The (010) facet of ordered ScSe<sub>0.8</sub>S<sub>0.2</sub> (Immm) (10.7 Å thin film) was studied in DFT (r2SCAN), where its γ<sub>surf</sub> equals 0.46 J/m^2.
Within hybrid DFT (HSE06), the (110) facet of Ag<sub>3</sub>Cu<sub>2</sub> (I4/mmm) (4.0 Å thin film) (remark: doubtful: it includes the strain energy of another functional's geometry) is found to have a γ<sub>surf</sub> of 1.00 J/m^2.
Within DFT (r2SCAN), the (111) facet of vacancy-ordered double perovskite Rb<sub>2</sub>ZrCl<sub>6</sub> (5.8 Å thin film) is found to have a γ<sub>surf</sub> of 0.08 J/m^2.
Within optPBE-vdW, the (100) surface of BaCaSi (Pnma) (16.9 Å film) (remark: doubtful: it includes the strain energy of another functional's geometry) is found to have a γ<sub>surf</sub> of 0.93 J/m^2.
The (010) surface of MnAlB (C2/m) (7.3 Å film) was studied in PET-OMat-S (machine-learned potential), where its γ<sub>surf</sub> equals 2.11 J/m^2.
The (010) surface of AgOF (C2/m) (7.2 Å film) was studied in HISS (remark: doubtful: it includes the strain energy of another functional's geometry), where its γ<sub>surf</sub> equals 0.18 J/m^2.
The (010) facet of Sn<sub>5</sub>S<sub>6</sub> (C2/m) (11.2 Å thin film) was studied in DFT-PBEsol, where its γ<sub>surf</sub> equals 0.48 J/m^2.
Within PET-OMat-S (machine-learned potential), the (110) facet of Nb<sub>8</sub>Ge (Fmmm) (8.3 Å thin film) is found to have a γ<sub>surf</sub> of 2.03 J/m^2.
Within r2SCAN+SOC, the (110) facet of Ca<sub>5</sub>RhPd<sub>4</sub> (P4/mmm) (7.4 Å thin film) (remark: doubtful: it includes the strain energy of another functional's geometry) is found to have a γ<sub>surf</sub> of 0.92 J/m^2.
Within DFT-PBEsol, the (101) surface of W3B2 (P4/mbm) (7.0 Å film) is found to have a γ<sub>surf</sub> of 3.69 J/m^2.
Within DFT (LDA), the (100) surface of Sn2Si3C2Ge3 (I-4m2) (7.5 Å film) (remark: doubtful: the cells may differ in a second way, such as a distortion that only some of them made, so their differences needn't come from the stated change) is found to have a γ<sub>surf</sub> of 1.21 J/m^2.
Within hybrid DFT (HSE06), the (100) surface of Ta2Si (I4/mcm) (12.3 Å film) (remark: doubtful: it includes the strain energy of another functional's geometry) is found to have a γ<sub>surf</sub> of 3.53 J/m^2.
Within PET-OMat-S (machine-learned potential), the (100) facet of Sc<sub>2</sub>Zn (I4/mmm) (6.5 Å thin film) is found to have a γ<sub>surf</sub> of 1.19 J/m^2.
Within MACE-MPA-0 (machine-learned potential), the (11-20) facet of Co<sub>5</sub>Pd<sub>3</sub> (P3m1) (3.9 Å thin film) is found to have a γ<sub>surf</sub> of 1.93 J/m^2.
The (110) facet of Nb<sub>3</sub>Cr (Fm-3m) (6.7 Å thin film) was studied in r2SCAN+SOC, where its γ<sub>surf</sub> equals 2.42 J/m^2.
Within DFT (LDA), the (100) facet of Ag<sub>8</sub>In<sub>3</sub> (C2/m) (9.0 Å thin film) (remark: doubtful: it includes the strain energy of another functional's geometry) is found to have a γ<sub>surf</sub> of 1.35 J/m^2.
The (110) surface of TiVCrMn (P4mm) (4.1 Å film) was studied in DFT-PBEsol, where its γ<sub>surf</sub> equals 2.87 J/m^2.
The (101) facet of Rh<sub>5</sub>Ni<sub>4</sub> (I4/mmm) (6.6 Å thin film) was studied in hybrid DFT (HSE06) (remark: doubtful: it includes the strain energy of another functional's geometry), where its γ<sub>surf</sub> equals 1.93 J/m^2.
The (110) surface of MgCd4O5 (I4/mmm) (9.3 Å film) was studied in DFT (r2SCAN), where its γ<sub>surf</sub> equals 0.70 J/m^2.
The (010) surface of Ge3C (Imm2) (11.8 Å film) was studied in DFT (r2SCAN), where its γ<sub>surf</sub> equals 0.10 J/m^2.
The (001) facet of Y<sub>5</sub>Ir<sub>2</sub> (C2/c) (10.6 Å thin film) was studied in DFT (LDA) (remark: doubtful: it includes the strain energy of another functional's geometry), where its γ<sub>surf</sub> equals 1.51 J/m^2.
Within hybrid DFT (HSE06), the (010) facet of LaCrOSe<sub>2</sub> (C2/m) (5.8 Å thin film) (remark: doubtful: it includes the strain energy of another functional's geometry) is found to have a γ<sub>surf</sub> of 0.86 J/m^2.
The (001) facet of FeCo<sub>4</sub>Ni<sub>7</sub> (P-1) (6.0 Å thin film) was studied in hybrid DFT (HSE06) (remark: doubtful: it includes the strain energy of another functional's geometry), where its γ<sub>surf</sub> equals 1.69 J/m^2.
The (001) facet of CsZnBr<sub>3</sub> (C2/m) (11.6 Å thin film) was studied in TPSS (remark: doubtful: it includes the strain energy of another functional's geometry), where its γ<sub>surf</sub> equals 0.02 J/m^2.